An O atom (neighbours Ga at 1.86 Å (which has 3 O), Zn at 2.01 Å (4 O), In at 2.22 Å (5 O); 3.04 Å from the defect) at an O vacancy (charge +1; the missing O was bonded to 2 In and 1 Ga; nearest metals Ga at 1.8 Å, In at 2.3 Å, In at 2.6 Å, Zn at 2.7 Å and Ga at 3.1 Å) in amorphous InGaZnO4 with a low mass density of 4.75 g cm⁻³ was studied in HSE06 on r2SCAN geometries (remark: not checked against measurements; a learned potential made the glass; this form is never the stable one in HSE06), where its isotropic component of the ¹⁷O hyperfine tensor equals -40.5 MHz, its oxygen-17 principal hyperfine parameter A of smallest magnitude equals -27.2 MHz, its intermediate-magnitude principal value of the ¹⁷O hyperfine tensor equals -27.8 MHz and its principal ¹⁷O HFCC (largest in magnitude) equals -66.5 MHz.